According to r2SCAN, chromium diarsenide (space group Pnn2) (pressure: 10 GPa) has a maximum spin magnetic moment on a single atom of 2.585 μ_B. At the PBEsol level, manganese perrhenate (space group P-3m1) (under biaxial strain of +0.5% in the (0001) plane) (remark: not the ground state) shows a maximum spin magnetic moment on a single atom of 4.658 μ_B. According to HSE06, CrLi2Br4 (space group C2/m) (lattice fixed to that of Li2CrCl4) has a maximum spin magnetic moment on a single atom of 3.713 μ_B. At the HSE06 level, SnMnNa2Te4 (space group P-4) shows a maximum spin magnetic moment on a single atom of 4.392 μ_B and a median optical transition energy of 4.215 eV. At the HSE06 level, CoRb2F6 (space group Fm-3m) (-1.2% strain applied along the [001] axis) shows a maximum spin magnetic moment on a single atom of 1.010 μ_B. According to r2SCAN, vanadium(IV) selenide (space group R3m) (pressure: 0.5 GPa) has a maximum spin magnetic moment on a single atom of 1.116 μ_B. According to PBEsol, iron(II) sulphate (space group C2/c) has a maximum spin magnetic moment on a single atom of 3.587 μ_B. In the lab, FeSO4 (CrVO4 type, Cmcm) shows an ordered moment of 4.1 μB (for Fe). At the LDA level, ordered RePtSe2.5Te1.5 (space group P3m1) (remark: doubtful) shows a maximum spin magnetic moment on a single atom of 1.017 μ_B. At the PBEsol+SOC level, Al2MnGe (space group Cmcm) (opposite spins on successive (100) layers) shows a maximum spin magnetic moment on a single atom of 0.970 μ_B, a maximum on-site orbital magnetic moment (absolute value) of 0.017 μ_B and an energy difference ΔE with respect to the ferromagnetically initialised state of -14.32 meV per Mn atom. According to r2SCANh, CuFeCl3Br (space group P1) has a maximum spin magnetic moment on a single atom of 3.894 μ_B. According to HSE06, AgGdOSe (space group P4/nmm) (under biaxial strain of +4.5% in the (001) plane) has a maximum spin magnetic moment on a single atom of 6.851 μ_B. According to PBEsol, neptunium(IV) bromide (space group I4_1/amd) (under biaxial strain of +1.5% in the (100) plane) has a maximum spin magnetic moment on a single atom of 3.088 μ_B, an E_strained − E_unstrained of 2.944 meV per atom and an average in-plane stress (tensile positive) of 1.027 GPa. According to HSE06, BiTl2IrO8 (space group Cmmm) has a maximum spin magnetic moment on a single atom of 1.194 μ_B. According to PBEsol+SOC, Mn4P2O9 (space group Pnma) has a maximum spin magnetic moment on a single atom of 4.470 μ_B and a maximum on-site orbital magnetic moment (absolute value) of 0.001 μ_B. At the HSE06 level, Ba3HfTiMnO9 (space group P3m1) shows a maximum spin magnetic moment on a single atom of 2.955 μ_B. At the r2SCAN level, CoSnO3 (space group R-3) (-1% uniaxial strain along [0001]) shows a maximum spin magnetic moment on a single atom of 2.694 μ_B, an E_strained − E_unstrained of 0.728 meV per atom and a σ_uniaxial (tensile > 0) of -1.770 GPa. According to PBEsol, FeCrNa6Si2C2O14 (space group Pm) (+1.5% [010]/[100] shear strain) (remark: not the ground state) has a maximum spin magnetic moment on a single atom of 3.848 μ_B, an E_strained − E_unstrained of 0.257 meV per atom and a shear stress τ of 0.476 GPa. According to HISS, Sn4VTe10 (space group P-3m1) (-3% [11-20] uniaxial strain, lateral dimensions fixed) has a maximum spin magnetic moment on a single atom of 2.235 μ_B. According to PBEsol+SOC, CrFrS2 (space group R-3m) has a maximum spin magnetic moment on a single atom of 2.981 μ_B and a maximum on-site orbital magnetic moment (absolute value) of 0.028 μ_B. According to HSE06+D3, C4H12Br4FeN (space group F-43m) has a maximum spin magnetic moment on a single atom of 3.948 μ_B. According to HSE06, Pd9Ni2Se (space group P4/mmm) (on the lattice of Pd9Ni2Te) has a maximum spin magnetic moment on a single atom of 1.454 μ_B. At the HSE06 level, NiNb3O8 (space group Cm) (lattice fixed to that of V3NiO8) (remark: doubtful: a control may not isolate what it is meant to, or may not be quite as described) shows a maximum spin magnetic moment on a single atom of 1.547 μ_B. According to mTASK, MgMnTeO6 (space group P312) (at 2 GPa) (remark: not the ground state) has a maximum spin magnetic moment on a single atom of 3.110 μ_B. At the HLE17 level, CuFeP2O6 (space group R3) shows a maximum spin magnetic moment on a single atom of 3.806 μ_B. At the HSE06 level, CoPt4Fe3 (space group I4/mmm) (remark: not the ground state) shows a maximum spin magnetic moment on a single atom of 3.659 μ_B. According to AM05, AgCr3O8 (space group C2/m) has a maximum spin magnetic moment on a single atom of 2.356 μ_B. According to PBEsol, CoHfLiGe (space group F-43m) (lattice fixed to that of LiHfIrGe) has a maximum spin magnetic moment on a single atom of 0.000 μ_B, a Poisson's ratio (Voigt–Reuss–Hill average) of 0.229, an isotropic aggregate V_P of 4.197 km s⁻¹, a transverse acoustic velocity v_T in polycrystalline form of 2.489 km s⁻¹ and a Debye temperature derived from elastic moduli of 334.4 K. According to r2SCAN+SOC, Tl2NiCl5 (space group I4mm) has a maximum spin magnetic moment on a single atom of 0.839 μ_B and a maximum on-site orbital magnetic moment (absolute value) of 0.020 μ_B. According to r2SCAN, americium(IV) oxide (space group Fm-3m) (under biaxial strain of +2.25% in the (001) plane) has a maximum spin magnetic moment on a single atom of 5.378 μ_B, an E_strained − E_unstrained of 14.95 meV per atom and an average in-plane stress (tensile positive) of 8.320 GPa. At the HSEsol level, stannite copper cobalt tin selenide shows a maximum spin magnetic moment on a single atom of 2.495 μ_B. According to PBEsol+SOC, Hg3MnSe4 (space group P-43m) (opposite spins on successive (110) layers) has a maximum spin magnetic moment on a single atom of 4.066 μ_B, a maximum on-site orbital magnetic moment (absolute value) of 0.012 μ_B and an energy difference ΔE with respect to the ferromagnetically initialised state of -41.19 meV per Mn atom. At the HSE06 level, CrCu2SiSe4 (space group Pmn2_1) (under biaxial strain of +3.6% in the (100) plane) shows a maximum spin magnetic moment on a single atom of 3.698 μ_B.